Simulation summary

compound & space group & system & theory & result \\
\hline
ordered Mg$_{0.5}$Zn$_{0.5}$Se$_{0.5}$Te$_{0.5}$ & P3m1 & - & GLLB-SC & calculated VBM–CBM gap 2.91 eV \\
α-TiO & C2/m & - & PBEsol & d$_{min}$(Ti–any atom) 1.971 angstrom \\
anatase-type ZrO2 & I41/amd & -3% biaxial strain in the (110) plane & LDA & electron effective mass 0.56 mₑ \\
YTiO$_3$ (yttrium titanium oxide) & Pm-3m & on the lattice of YAlO3 & SCAN & average DOS within approximately ±0.2 eV of the Fermi level 0.304 states/eV per atom \\
ordered PbS$_{0.6}$Te$_{0.4}$ & I4/mmm & +1.5% biaxial strain in the (110) plane & LDA & V/N 29.0 Å^3/atom \\
ordered W$_{0.5}$Mo$_{0.5}$Ge$_{0.25}$Si$_{1.75}$ & P4mm & +1.2% biaxial strain in the (001) plane & r²SCAN & average DOS within approximately ±0.4 eV of the Fermi level 0.097 states/eV per atom; E$_{strain}$ 5.848 meV atom⁻¹; average in-plane stress (tensile positive) 5.758 GPa \\
Hf$_2$Al$_3$C$_4$ (hafnium aluminum carbide) & P6$_3$/mmc & - & r2SCAN+SOC & average DOS within approximately ±0.4 eV of the Fermi level 0.095 states/eV per atom \\
Zn6S3SeTe2 & P3m1 & +1.6% biaxial strain in the (0001) plane, other dimensions held & Stillinger-Weber (force field) & E$_{strain}$ 9.130 meV atom⁻¹; average in-plane stress (tensile positive) 3.718 GPa \\